{"compound": "saddle point for the gas-phase SiHCl3 + CH3SH → SiCl3SCH3 + H2 protonolysis reaction", "system": "on the singlet potential energy surface", "method": "ωB97X-D3(BJ)", "forming H–H bond length [Å]": 1.15, "H-H Mayer bond order (forming bond)": 0.27}
{"compound": "NbSi2", "space_group": "P6222", "system": "free-standing 1.76 nm thick (0001) film, 8 atomic layers, 300 K, current along [10-10]", "method": "r²SCAN", "remark": "not checked against measurements", "ballistic conductance per unit width [G₀/nm]": 8.84, "ballistic Landauer conductance per cross-sectional area G/A [×10¹⁵ S/m²]": 0.390, "per-area ballistic conductance ratio (G/A)/(G/A)_bulk": 1.13, "conductivity ratio σ/σ_bulk assuming equal, constant relaxation times": 0.785}
{"compound": "gaseous V(NCO)4", "system": "name: tetrakis(isocyanato)vanadium", "method": "binary-encounter-Bethe (BEB) theory on Hartree-Fock orbitals with an ωB97M-V threshold", "remark": "not checked against measurements; its ionization threshold is unsure", "total electron ionization cross section at 10 eV [Å²]": 0.0373, "total electron ionization cross section at 12 eV [Å²]": 0.139, "total electron ionization cross section at 15 eV [Å²]": 1.05, "total electron ionization cross section at 20 eV [Å²]": 3.47, "total electron ionization cross section at 30 eV [Å²]": 9.15, "total electron ionization cross section at 50 eV [Å²]": 15.0}
{"compound": "CH2OH* on dmbd-precovered Ru(10-15) (1.2 dmbd/nm²)", "system": "1.69 nm² cell, dmbd: 2,3-dimethylbutadiene", "method": "rev-vdW-DF2", "closest C(ads)–Ru(surf) contact [Å]": 2.10, "closest O(ads)–Ru(surf) contact [Å]": 2.20, "adsorbate C–H bond length [Å]": 1.10, "adsorbate C–O bond length [Å]": 1.47, "adsorbate O–H bond length [Å]": 0.99}
{"compound": "unpassivated Cu2O(111) surface", "system": "etch step HBr(g) → Br (on 1 Cu) + H (on 1 O), with the surface's Cu-Cu formed, and Cu-Cu parted (HBr splitting its H-Br bond, starting over Cu and O), lateral cell size: 1.24 nm²", "method": "r2SCAN+rVV10", "remark": "not checked against measurements; no saddle was found; the surface is metastable, as it has a lower form", "energy barrier measured from the path's initial state [eV]": 0.00}
{"compound": "reaction 1/3 [CuI]3(g) + 1/4 SiH4(g) → Cu(s) + 1/4 SiI4(g) + 1/2 H2(g)", "method": "rev-vdW-DF2", "remark": "this method missed its lab check, putting depositions too far uphill", "reaction energy (electronic) [eV]": -0.56, "ΔG at 200 °C with each gas at 1 bar [eV]": -0.55, "ΔG at 300 °C with each gas at 1 bar [eV]": -0.55, "ΔG at 400 °C with each gas at 1 bar [eV]": -0.55}
{"compound": "titanium disilicide (TiSi2)", "space_group": "Cmcm", "system": "S interstitial defect (S_i), S at its most stable position, relative to S2 gas", "method": "RPBE on rescaled r2SCAN geometries", "remark": "not checked against measurements", "E_sol (no ZPE) [eV]": 4.17, "dissolution energy with r2SCAN zero-point correction [eV]": 4.23}
{"compound": "single sulfur atom on the (0001) face of hafnium", "method": "GGA-PBEsol", "shortest interatomic distance to Hf at the top of the lowest hopping barrier [Å]": 2.45, "vertical distance above the clean surface's outermost atom at the saddle of the minimum-barrier hop [Å]": 1.71, "absolute value of the Hirshfeld-projected spin moment on the adatom, easiest-hop TS [Bohr magnetons]": 0.00}